Calculated properties

## bare α-Al2O3(0001), surface Al atom (bonded to 5 O; 1.5 Å below the adsorbate-free surface's top heavy atom) beside reacted SiMe2(NMe2)2 (split into C4H12NSi (on Al and O) and C2H6N (on Al)), coverage 0.73 per nm²
HSE06 ΔSCF on r2SCAN+rVV10 geometries results
remark: its lab check passed, but had no case like this; other products may be lower
aluminum 2p3/2 core-electron binding energy shift (ΔCEBE) from the same level in the substrate: 0.21 eV